First-principles data

O abstraction from HCOOH* to give CHOH* and O* on Ru(0001) bearing 1.3 PhEt per nm², 1.59 nm² cell, PhEt: ethylbenzene by r2SCAN+rVV10//rev-vdW-DF2 (remark: the same calculation in rev-vdW-DF2 missed its lab check on clean surfaces' barriers; an adsorbed state may be short-lived) -> reverse activation energy relative to the separately adsorbed products 1.07 eV
decomposition of Co(CO)3(NO)* to Co(CO)2(NO)* + CO* on Si-terminated CoSi2(111) with an overlayer of 16.1 Si atoms nm⁻², 1.12 nm² cell by RPBE//rev-vdW-DF2 -> reverse activation energy relative to the separately adsorbed products 0.69 eV, apparent activation energy relative to the gas-phase reactant 1.64 eV
the reaction Si2H6* → SiH3SiH2* + H* on Ni/Si-terminated NiSi(111) precovered with 2.6 Si per nm², 1.16 nm² cell by RPBE//rev-vdW-DF2 -> reverse activation energy relative to the separately adsorbed products 1.30 eV, apparent activation energy relative to the gas-phase reactant 0.73 eV
reaction Al(Me-amd)* → Al* + Me-amd* on Al-terminated θ-CuAl2(001) precovered with 8.2 N per nm², 1.46 nm² cell, Me-amd: N,N'-dimethylacetamidinate by RPBE//rev-vdW-DF2 (remark: the surface itself rearranges; the layer rearranges into a higher form than its reference, and a lower one may exist; an adsorbed atom has sunk below the surface; the saddle has no imaginary mode on a rigid slab; the search may have missed a lower arrangement of the layer; may include a further rebuilding of the surface; the barrier may be too low, as DFT didn't follow the whole path; DFT didn't follow the whole path) -> reverse activation energy relative to the separately adsorbed products 1.26 eV
CH4* → CH3* + H* on Rh(111) precovered with 7.9 × 10¹⁴ CH3 cm⁻², 1.01 nm² cell by optB88-vdW//rev-vdW-DF2 (remark: the same calculation in rev-vdW-DF2 missed its lab check on clean surfaces' barriers; the layer rearranges into a higher form than its reference, and a lower one may exist; the barrier may be too high, as the path starts above the reactants' lowest state; the search may have missed a lower arrangement of the layer) -> reverse activation energy relative to the separately adsorbed products 0.40 eV
elementary step Si2H6_ad → 2 SiH3_ad on Mo(110) with an O precoverage of 8.0 × 10¹⁴ atoms/cm², 1.12 nm² cell by RPBE//rev-vdW-DF2 (remark: the layer rearranges into a higher form than its reference, and a lower one may exist; an adsorbed state may be short-lived) -> reverse activation energy relative to the separately adsorbed products 0.95 eV
reaction ScBr* → Sc* + Br* on Al/Sc-terminated Al3Sc(111) precovered with 12.1 N per nm², 1.16 nm² cell by r2SCAN+rVV10//rev-vdW-DF2 (remark: the same calculation in rev-vdW-DF2 missed its lab check on clean surfaces' barriers; the surface itself rearranges; the layer rearranges into a higher form than its reference, and a lower one may exist; the layer rearranges into a lower form than its reference; an adsorbed state may be short-lived; the layer has a lower arrangement that the search missed; the barrier may be too high, as the path starts above the reactants' lowest state; the saddle has no imaginary mode on a rigid slab; may include a further rebuilding of the surface) -> reverse activation energy relative to the separately adsorbed products 0.58 eV
decomposition of AlH(CH3)2* to AlH(CH3)* + CH3* on the (110) face of NiAl terminated by both aluminum and nickel and carrying 12.8 Al adatoms per square nanometer, 0.94 nm² cell by r2SCAN+rVV10//rev-vdW-DF2 (remark: the same calculation in rev-vdW-DF2 missed its lab check on clean surfaces' barriers; an adsorbed state may be short-lived; the surface itself rearranges) -> reverse activation energy relative to the separately adsorbed products 0.31 eV
the reaction SiH3I* → SiH3* + I* on Si-terminated C54-TiSi2(111) precovered with 15.4 Si per nm², 1.36 nm² cell by rev-vdW-DF2 (remark: this method missed its lab check on clean surfaces' barriers; the surface itself rearranges; the layer rearranges into a lower form than its reference; the layer is metastable) -> reverse activation energy relative to the separately adsorbed products 1.97 eV
reaction RuO4* → RuO3* + O* on Al-terminated RuAl(100) precovered with 16.7 O per nm², 1.07 nm² cell by optB88-vdW//rev-vdW-DF2 (remark: the same calculation in rev-vdW-DF2 missed its lab check on clean surfaces' barriers; the surface itself rearranges; the layer rearranges into a lower form than its reference; an adsorbed state may be short-lived; the layer has a lower arrangement that the search missed; a reactant or product has no intact minimum) -> reverse activation energy relative to the separately adsorbed products 2.44 eV
CCH2CH2CCCHCHC* → CCH2CH2C* + CCHCHC* on Ir(111) precovered with 5.8 O atoms/nm², 1.03 nm² cell by r2SCAN+rVV10//rev-vdW-DF2 (remark: the same calculation in rev-vdW-DF2 missed its lab check on clean surfaces' barriers; the barrier may be too high, as the path starts above the reactants' lowest state; the layer rearranges into a higher form than its reference, and a lower one may exist) -> reverse activation energy relative to the separately adsorbed products 1.88 eV, change in transition-state energy from the clean surface, with both energies relative to the gas 1.62 eV
decomposition of SiH4* to SiH3* + H* over Co/Si-terminated CoSi(100) in the presence of preadsorbed atomic chlorine (8.5 atoms/nm²), 1.17 nm² cell by RPBE//rev-vdW-DF2 (remark: the surface itself rearranges) -> reverse activation energy relative to the separately adsorbed products 0.68 eV, apparent activation energy relative to the gas-phase reactant 1.76 eV